Computed values

r²SCAN run on Hf6NbIn5 in Cmmm finished: density of states at the Fermi level = 0.56 per eV per atom
r2SCAN+rVV10 shifted to the HSE06 gap run on AuBrF2 in C2/m finished: refractive index n (λ → ∞) = 2.10, ion-clamped dielectric constant = 4.43, refractive index at a wavelength of 589 nm = 2.24, zero-frequency electronic birefringence Δn(0) = 0.705, Δn at 589 nm = 0.852, photon energy hν at the 1 per micron onset of direct absorption = 2.84 eV
HSE06 run on Cl₈Na₂RuTl in P2/m finished: calculated lowest direct bandgap = 1.89 eV
r²SCAN run on CuRhSr in C2/m finished: ⟨V_Bader⟩(Sr) = 19.6 Å³, ⟨V_Bader⟩(Rh) = 26.7 Å³, ⟨V_Bader⟩(Cu) = 17.9 Å³